Computed values

With optB88-vdW//r²SCAN+rVV10, we obtain for the reaction MoF6 → MoF5* + F* on pristine Cu(111) (0.88 nm² cell) (remark: not checked against measurements) a reaction energy (from the separated reactants to the adsorbed products) of 0.05 eV.

With transition-state theory on optB88-vdW//r²SCAN+rVV10, we obtain for the reaction [C4H9S]* + MoCl5 → Cl* + [C4H9S]MoCl4 at a full inhibitor layer of butanethiol (bound by BuSH + OH* → C4H9S* + H2O; 3.3 per nm²) on a-HfO2 with a surface OH coverage of 6.7 per nm² (1.19 nm² cell, gas at 10 Pa) (remark: not checked against measurements; in the adsorbed product the ligand only bridges to the surface; one patch of a glass that a learned potential made; the separated products may be too high; with estimated vibrations) a log10 of the rate constant of desorption of the gaseous product in s⁻¹ (400 °C) of 12.2.

Calculations on missing oxygen atom in amorphous In-Zn oxide with an In-to-Zn atomic ratio of 2:1 (168-atom sample no. 3, Fermi level at the conduction band minimum, against ½O2) with DD-PBE0 (remark: a learned potential made the glass; not checked against measurements) yield a formation energy at the most stable site (charge 0) of 2.06 eV.

Calculations on an O atom (bonded to 1 Ga and 3 Zn at 1.91 to 2.12 Å) in amorphous InGaZnO4 generated with a cooling rate of 270 K/ps (defect-free, quenched sample 2) with LAK on r²SCAN geometries (remark: such values missed their lab check; a learned potential made the glass) yield a quadrupole coupling C_Q of ¹⁷O of 2.86 MHz.

With ωB97M-V//ωB97X-D3(BJ), we obtain for the reactant complex of the gas-phase abstraction Co(tmeda)Cl2 + H → Co(CH3N(CH2)CH2CH2N(CH3)CH3)Cl2 + H2 (triplet; tmeda: tetramethylethylenediamine) (remark: not checked against measurements) an enthalpy at 298 K relative to the separated reactants of -81.9 kJ/mol.

With r²SCAN+rVV10, we obtain for H2 adsorbed on a full inhibitor layer of benzotriazole (bound by benzotriazole + OH* → C6H4N3* + H2O; 2.1 per nm²) on a-SiO2 with a surface OH coverage of 4.1 per nm² (1.45 nm² cell) (remark: one patch of a glass that a learned potential made; the slab has a lower form) a shortest distance from the molecule's H to the surface's O of 2.86 Å and a net Bader charge of the adsorbed molecule of 0.00 e.

Calculations on O-deficient orthorhombic Pca2_1 ZrO2 with uncompensated vacancies on 1.56% of the O sites (stress-free, Zr32O63 cell) with r2SCAN meta-GGA (remark: not checked against measurements) yield a Hill bulk modulus of 202 GPa and a Hill shear modulus of 106 GPa.

With GGA-PBEsol, we obtain for the band of the antisymmetric Si-H stretch of SiH2 bonded to two Si (one mode per cell) at the reacting site after the step Si2H6(g) → Si2H5* + H* (at the two atoms of one dimer (bare Si and bare Si)) on clean Si0.25Ge0.75(001)-2×1 (2.5 nm² cell) (remark: the product may have lower forms) a mean length of the stretching bonds of 1.503 Å.

With PBEsol on HSE06 geometries, we obtain for the (B_Ga–V_Ga) defect complex in hexagonal gallium mononitride (charge -2, spin 1/2, about C1 symmetry, nucleus: Ga with 4 N at 1.93 to 2.00 Å, 2.0 Å from the atom with the most spin) a net spin on the atom (in its Voronoi cell) of -0.001 electrons.

Calculations on the point defect Si_Sn in rutile tin(IV) oxide [P42/mnm, #136] (in its lowest form at each charge) with HSE06 hybrid DFT (remark: the supercell may bias an open shell's anisotropy; not checked against measurements) yield a change in formation energy at a hydrostatic volume change of -1.5% (charge +1, Fermi level at the valence band top) of -234 meV, a change in formation energy at a hydrostatic volume change of +1.5% (charge +1, Fermi level at the valence band top) of 212 meV, a change in formation energy at -2% biaxial strain in the (001) plane (charge +1, Fermi level at the valence band top) of -320 meV, a change in formation energy at +2% biaxial strain in the (001) plane (charge +1, Fermi level at the valence band top) of 152 meV, a change in formation energy at -1% strain under uniaxial stress along [100] (charge +1, Fermi level at the valence band top) of -30 meV and a change in formation energy at +1% strain under uniaxial stress along [100] (charge +1, Fermi level at the valence band top) of 24 meV.

Calculations on the aqueous equilibrium [PtCl2(H2O)2] ⇌ [PtCl2(OH)(H2O)]⁻ + H⁺ with ωB97M-V/C-PCM//B3LYP-D4 with no outer waters and a literature proton hydration energy (remark: the same calculation in ωB97M-V/SMD missed its lab check) yield a pKa at 25 °C of 2.6.

With PBEsol on rescaled r²SCAN geometries, we obtain for a suspended (111)-oriented film, 0.62 nm in thickness, of nickel disilicide (NiSi2) [Fm-3m, #225] (6 atomic layers, both faces Si-terminated and cut 0.78 Å above the next Ni layer, with 8 F atoms/nm² adsorbed in an ordered layer on the top face) a density of states at the Fermi level (per atom of the conductor) of 0.438 states/(eV atom).